Compound; Case; Functional; Remark; Result
clean Si(001)-2×1; "reaction Si2Cl6(g) → Si2Cl5* + Cl* (dissociative adsorption; the two halves go to the two atoms of one dimer) at whichever two nearby dimer atoms give the lowest path (bare Si and bare Si), 2.36 nm² cell"; r2SCAN+rVV10; not checked against measurements; "binding energy before reaction (negative if bound) -0.58 eV; product energy referenced to the separated reactants -2.61 eV; product energy referenced to the separated reactants, at the energetically preferred site found -2.75 eV"
amorphous SiO2 with 4.1 OH per nm²; etch step (*O)3SiF + H(g) → (*O)2SiF• + *OH (H• breaking the Si-O back bond, from the O side), at a site where one Si atom starts bonded to F at 1.58, O at 1.60, O at 1.61, O at 1.63 Å, 1.45 nm² cell; ωB97M-V//r2SCAN+rVV10; "not checked against measurements; one patch of a glass that a learned potential made; one site of one small amorphous model; the reference surface relaxed to a lower form; the surface is metastable, as it has a lower form"; "initial-state adsorption energy E_ads (negative values indicate binding) 0.05 eV; energy of reaction, separated reactants to product -0.11 eV"